Calculated properties

Within mBEEF, WC-type HfS is found to have a volume of 16.7 Å³/atom. Mn2N in P63/mmc (under an applied pressure of 6 GPa) was studied in PBEsol, where its volume equals 8.3 Å³/atom. Ti2GaSn in I-4m2 was studied in PET-OMat-S (machine-learned potential), where its volume equals 17.9 Å³/atom. Within HSE06, MoRh in P4/mmm is found to have a volume of 14.2 Å³/atom.